Relaxed structures from a DFT study of CH2C(O)CHC(CH)O adsorbed on Ir(100)

They can include metastable forms and reference structures, such as a clean host or a free molecule. Learned potentials proposed many of the starting structures, and made any amorphous part.

A slab (C5H4Ir80O2), relaxed in rev-vdW-DF2 with the first 48 atoms held:
91
Lattice="10.9144 0 0 0 10.9144 0 0 0 25" pbc="T T F"
Ir 0 0 6
Ir 2.729 0 6
Ir 5.457 0 6
Ir 8.186 0 6
Ir 0 2.729 6
Ir 2.729 2.729 6
Ir 5.457 2.729 6
Ir 8.186 2.729 6
Ir 0 5.457 6
Ir 2.729 5.457 6
Ir 5.457 5.457 6
Ir 8.186 5.457 6
Ir 0 8.186 6
Ir 2.729 8.186 6
Ir 5.457 8.186 6
Ir 8.186 8.186 6
Ir 1.364 1.364 7.929
Ir 4.093 1.364 7.929
Ir 6.822 1.364 7.929
Ir 9.55 1.364 7.929
Ir 1.364 4.093 7.929
Ir 4.093 4.093 7.929
Ir 6.822 4.093 7.929
Ir 9.55 4.093 7.929
Ir 1.364 6.822 7.929
Ir 4.093 6.822 7.929
Ir 6.822 6.822 7.929
Ir 9.55 6.822 7.929
Ir 1.364 9.55 7.929
Ir 4.093 9.55 7.929
Ir 6.822 9.55 7.929
Ir 9.55 9.55 7.929
Ir 0 0 9.859
Ir 2.729 0 9.859
Ir 5.457 0 9.859
Ir 8.186 0 9.859
Ir 0 2.729 9.859
Ir 2.729 2.729 9.859
Ir 5.457 2.729 9.859
Ir 8.186 2.729 9.859
Ir 0 5.457 9.859
Ir 2.729 5.457 9.859
Ir 5.457 5.457 9.859
Ir 8.186 5.457 9.859
Ir 0 8.186 9.859
Ir 2.729 8.186 9.859
Ir 5.457 8.186 9.859
Ir 8.186 8.186 9.859
Ir 1.347 1.377 11.829
Ir 4.085 1.359 11.797
Ir 6.829 1.361 11.832
Ir 9.544 1.367 11.816
Ir 1.368 4.098 11.811
Ir 4.093 4.098 11.796
Ir 6.834 4.089 11.832
Ir 9.561 4.095 11.839
Ir 1.347 6.805 11.83
Ir 4.087 6.825 11.8
Ir 6.823 6.819 11.819
Ir 9.55 6.815 11.827
Ir 1.374 9.541 11.796
Ir 4.09 9.544 11.8
Ir 6.832 9.565 11.831
Ir 9.541 9.564 11.835
Ir 2.748 2.729 13.63
Ir 5.422 2.729 13.624
Ir 2.746 5.457 13.633
Ir 5.43 5.46 13.63
Ir 0.004 8.207 13.639
Ir 2.731 8.188 13.634
Ir 5.444 8.186 13.632
Ir 8.182 8.181 13.634
Ir 2.736 10.904 13.627
Ir 5.415 10.91 13.632
Ir 8.123 2.737 13.689
Ir 0.041 5.518 13.692
Ir 8.147 5.497 13.711
Ir 0.018 10.884 13.691
Ir 8.128 10.861 13.742
Ir 0.071 2.648 13.781
C 10.529 1.239 15.237
O 10.472 4.092 15.326
C 9.086 1.418 15.574
C 9.16 4.021 15.621
O 8.347 0.351 15.785
C 8.487 2.735 15.794
C 8.454 5.272 15.822
H 0.287 1.218 16.109
H 9.084 6.095 16.176
H 7.494 5.192 16.341
H 7.545 2.746 16.351

A slab (C5H4Ir80O2), relaxed in rev-vdW-DF2 with the first 48 atoms held:
91
Lattice="10.9144 0 0 0 10.9144 0 0 0 25" pbc="T T F"
Ir 0 0 6
Ir 2.729 0 6
Ir 5.457 0 6
Ir 8.186 0 6
Ir 0 2.729 6
Ir 2.729 2.729 6
Ir 5.457 2.729 6
Ir 8.186 2.729 6
Ir 0 5.457 6
Ir 2.729 5.457 6
Ir 5.457 5.457 6
Ir 8.186 5.457 6
Ir 0 8.186 6
Ir 2.729 8.186 6
Ir 5.457 8.186 6
Ir 8.186 8.186 6
Ir 1.364 1.364 7.929
Ir 4.093 1.364 7.929
Ir 6.822 1.364 7.929
Ir 9.55 1.364 7.929
Ir 1.364 4.093 7.929
Ir 4.093 4.093 7.929
Ir 6.822 4.093 7.929
Ir 9.55 4.093 7.929
Ir 1.364 6.822 7.929
Ir 4.093 6.822 7.929
Ir 6.822 6.822 7.929
Ir 9.55 6.822 7.929
Ir 1.364 9.55 7.929
Ir 4.093 9.55 7.929
Ir 6.822 9.55 7.929
Ir 9.55 9.55 7.929
Ir 0 0 9.859
Ir 2.729 0 9.859
Ir 5.457 0 9.859
Ir 8.186 0 9.859
Ir 0 2.729 9.859
Ir 2.729 2.729 9.859
Ir 5.457 2.729 9.859
Ir 8.186 2.729 9.859
Ir 0 5.457 9.859
Ir 2.729 5.457 9.859
Ir 5.457 5.457 9.859
Ir 8.186 5.457 9.859
Ir 0 8.186 9.859
Ir 2.729 8.186 9.859
Ir 5.457 8.186 9.859
Ir 8.186 8.186 9.859
Ir 1.361 1.357 11.801
Ir 4.099 1.368 11.801
Ir 6.827 1.371 11.804
Ir 9.546 1.369 11.804
Ir 1.36 4.088 11.82
Ir 4.082 4.106 11.833
Ir 6.815 4.095 11.818
Ir 9.559 4.11 11.833
Ir 1.371 6.815 11.85
Ir 4.092 6.824 11.82
Ir 6.824 6.823 11.813
Ir 9.561 6.821 11.83
Ir 1.366 9.535 11.844
Ir 4.084 9.546 11.818
Ir 9.558 9.546 11.821
Ir 6.825 9.554 11.805
Ir 2.732 0.022 13.632
Ir 5.462 0.01 13.63
Ir 8.181 0.007 13.632
Ir 10.911 0.023 13.632
Ir 2.727 2.696 13.629
Ir 5.466 2.706 13.633
Ir 8.181 2.726 13.637
Ir 10.911 2.71 13.634
Ir 8.164 5.46 13.644
Ir 5.486 8.217 13.625
Ir 8.173 8.195 13.632
Ir 10.846 5.424 13.691
Ir 5.473 5.478 13.71
Ir 2.777 8.224 13.709
Ir 10.88 8.219 13.71
Ir 2.823 5.371 13.781
C 4.196 5.574 15.33
O 1.346 5.859 15.29
C 1.468 7.171 15.596
C 2.801 7.736 15.78
C 0.242 7.914 15.809
H 4.328 4.712 16.003
C 3.976 6.831 16.127
H 10.325 7.311 16.188
H 0.366 8.871 16.326
H 2.819 8.648 16.387
O 4.687 7.116 17.079

A slab (C5H4Ir80O2), relaxed in rev-vdW-DF2 with the first 48 atoms held:
91
Lattice="10.9144 0 0 0 10.9144 0 0 0 25" pbc="T T F"
Ir 0 0 6
Ir 2.729 0 6
Ir 5.457 0 6
Ir 8.186 0 6
Ir 0 2.729 6
Ir 2.729 2.729 6
Ir 5.457 2.729 6
Ir 8.186 2.729 6
Ir 0 5.457 6
Ir 2.729 5.457 6
Ir 5.457 5.457 6
Ir 8.186 5.457 6
Ir 0 8.186 6
Ir 2.729 8.186 6
Ir 5.457 8.186 6
Ir 8.186 8.186 6
Ir 1.364 1.364 7.929
Ir 4.093 1.364 7.929
Ir 6.822 1.364 7.929
Ir 9.55 1.364 7.929
Ir 1.364 4.093 7.929
Ir 4.093 4.093 7.929
Ir 6.822 4.093 7.929
Ir 9.55 4.093 7.929
Ir 1.364 6.822 7.929
Ir 4.093 6.822 7.929
Ir 6.822 6.822 7.929
Ir 9.55 6.822 7.929
Ir 1.364 9.55 7.929
Ir 4.093 9.55 7.929
Ir 6.822 9.55 7.929
Ir 9.55 9.55 7.929
Ir 0 0 9.859
Ir 2.729 0 9.859
Ir 5.457 0 9.859
Ir 8.186 0 9.859
Ir 0 2.729 9.859
Ir 2.729 2.729 9.859
Ir 5.457 2.729 9.859
Ir 8.186 2.729 9.859
Ir 0 5.457 9.859
Ir 2.729 5.457 9.859
Ir 5.457 5.457 9.859
Ir 8.186 5.457 9.859
Ir 0 8.186 9.859
Ir 2.729 8.186 9.859
Ir 5.457 8.186 9.859
Ir 8.186 8.186 9.859
Ir 1.362 1.362 11.821
Ir 4.102 1.362 11.828
Ir 6.814 1.363 11.836
Ir 9.54 1.37 11.817
Ir 1.359 4.09 11.823
Ir 4.102 4.086 11.822
Ir 6.821 4.102 11.808
Ir 9.544 4.085 11.83
Ir 1.36 6.817 11.821
Ir 4.085 6.82 11.806
Ir 6.821 6.829 11.804
Ir 9.562 6.822 11.81
Ir 1.365 9.547 11.82
Ir 4.098 9.551 11.822
Ir 6.818 9.557 11.836
Ir 9.55 9.559 11.824
Ir 2.727 2.729 13.637
Ir 0.003 5.455 13.645
Ir 2.727 5.458 13.64
Ir 5.456 5.473 13.63
Ir 8.185 5.481 13.631
Ir 0.003 8.19 13.642
Ir 2.727 8.181 13.638
Ir 5.454 8.166 13.634
Ir 8.189 8.168 13.632
Ir 2.726 10.908 13.634
Ir 0.011 0.006 13.713
Ir -0.001 2.711 13.716
Ir 5.389 2.767 13.692
Ir 8.221 2.792 13.663
Ir 5.428 10.883 13.715
Ir 8.215 10.889 13.676
C 10.745 1.325 15.306
O 6.865 2.351 15.287
C 6.962 1.046 15.608
C 8.293 0.464 15.719
C 5.73 0.31 15.812
H 0.706 1.44 15.963
C 9.489 1.353 16.125
H 4.902 0.922 16.186
H 5.844 10.269 16.335
H 8.319 10.448 16.307
O 9.43 1.952 17.185
